DFT results

A 2D sheet of BiTeI (No. 156) (3 layers) was studied in HSEsol (remark: doubtful), where its ionisation energy equals 5.1 eV.
Within DFT-LDA, Zn6Te3S2Se (P-4m2) is found to have a heat of formation of -0.6 eV atom⁻¹.
a (10-10)-oriented Cu2Al3 surface (No. 164) (10.8 Å film) was studied in DFT (PBEsol), where its work function Φ equals 4.5 eV.
Within DFT (PBEsol), Ni_Ti (site 1 of 2) in ordered Ba0.5Sr0.5TiO3 (No. 160) (1 in 8) is found to have an energy of substitution of 8.4 eV.